Within r²SCAN, the (100) surface plane of Mn5Ga2B2 [Cmce, no. 64] (top layer Ga, then 2 Mn) is found to have an on-site magnetic moment μ of the outermost Mn atoms of 3.03 μ_B. Within r²SCAN, the (100) surface of Ru3Sn7 [Im-3m] (ending in 2 Sn over RuSn4) is found to have a vacuum work function of 4.58 eV. Pb(Li) in Rb2Li14Pb3O14 [Immm, no. 71] (16o site at (0.23, 0.34, 0.13)) was studied in r²SCAN with HSE06 band edges (remark: further charges may be stable), where its zero-phonon energy for electron capture at a centre of charge +3 equals 2.05 eV, its Franck-Condon shift d_FC for capture of an electron by a center of charge +3 equals 1.06 eV, its average vibrational quantum for electron capture by a centre of charge +3 equals 43 meV, its lower bound on the electron–phonon coupling strength (Huang–Rhys S) for electron capture at defect charge +3 equals 24.5, its classical NMP barrier (e⁻ capture, initial charge state +3) equals 0.23 eV and its vertical emission energy for radiative electron capture by the +3 state equals 0.99 eV. Within r²SCAN with HSE06 band edges, O(i) in lutetium tantalate (LuTaO4) [I41/a, no. 88] (remark: further charges may be stable) is found to have an ε(+2/+1) − E_v of 0.79 eV, an E_c − ε(+2/+1) of 5.22 eV, an ε(+1/0) − E_v of 0.87 eV, an E_c − ε(+1/0) of 5.14 eV, an ε(0/−2) − E_v of 2.42 eV and an E_c − ε(0/−2) of 3.59 eV. Within r²SCAN, the Ta(Hf)–Si(Hf) complex in ordered Hf0.5Zr0.5O2 [Pc, no. 7] (alloy in an ordered configuration) (remark: some electrons of Si_Hf–Ta_Hf(-4) may be the host's own; Si_Hf–Ta_Hf(-4) may not be converged; some electrons of Si_Hf(-2) may be the host's own) is found to have a complex binding energy (isolated defects minus complex) for (Si(Hf)–Ta(Hf))^{-4} from Si(Hf)^{-2} + Ta(Hf)^{-2} of -0.04 eV. Within r²SCAN, the (110) surface plane of Ca2ZrO4 [Pbam, no. 55] (top layer Ca, then O) is found to have an occupied surface-state energy referenced to the valence band top of 0.14 eV, an empty surface state depth below E_C of 1.44 eV and an azimuthally averaged tensile surface stress of -0.5 N/m. The Si(i)–Al(Si) complex in diamond cubic silicon [Fd-3m, no. 227] was studied in HSE (remark: Al_Si–Si_i(+2) has rearranged away from the named sites), where its complex binding energy (isolated defects minus complex) for (Al(Si)–Si(i))^{+2} from Al(Si)^{-1} + Si(i)^{+2} + h⁺ equals 2.10 eV. The (001) surface plane of Zn2MoO4(SeO3) [P21, no. 4] (top layer ZnO, then O, from the bulk band edges) was studied in r²SCAN, where its electron affinity χ equals 3.75 eV. The (001) surface plane of PtGaCrO6 [P42nm, no. 102] (top layer GaO2, then PtO2) was studied in r²SCAN, where its vacuum work function equals 6.61 eV. Within r²SCAN, interstitial Mn (Mn(i)) diffusion in β-silicon nitride (doubly positive, unpaired electrons: 5) (remark: this method missed its lab check) is found to have a migration energy barrier in the [0 0 1] direction of 0.02 eV. Se(Sn) in Al4SnSe7 [Pc, no. 7] was studied in r²SCAN+rVV10 with HSE06 band edges, where its zero-phonon energy for electron capture at a centre of charge -1 equals 1.76 eV, its Franck-Condon shift d_FC for capture of an electron by a center of charge -1 equals 0.99 eV, its average vibrational quantum for electron capture by a centre of charge -1 equals 20 meV, its lower bound on the electron–phonon coupling strength (Huang–Rhys S) for electron capture at defect charge -1 equals 49.9, its classical NMP barrier (e⁻ capture, initial charge state -1) equals 0.15 eV and its vertical emission energy for radiative electron capture by the -1 state equals 0.77 eV. The (0001) surface plane of PdAuIn2 [P-3m1, no. 164] (top layer half a layer of Au, then In) was studied in r²SCAN, where its shift of the outer Au atoms toward the vacuum, relative to the slab midplane equals -0.09 Å. Within r²SCAN+U, Fe2O3 [Ia-3] is found to have an E above hull of 39 meV atom⁻¹ and a calculated density of 5.07 g/cm^3. As measured, Fe2O3 (α (hematite), R-3c) has a density of 5.26 g/cm³. SrV3O8 [C2/m] was studied in r²SCAN+U, where its calculated band gap equals 0.95 eV. Within r²SCAN, the (10-10) surface plane of moissanite-6H (silicon carbide) (top layer SiC, then SiC) is found to have a shift of the outer Si atoms toward the vacuum, relative to the slab midplane of -0.22 Å. Within r²SCAN, dilute-limit W incorporation in θ-copper dialuminide (remark: it replaces Al; with a chemical potential of 0.0 eV for the replaced atom) is found to have a solution energy referenced to the solute's elemental chemical potential of 1.24 eV.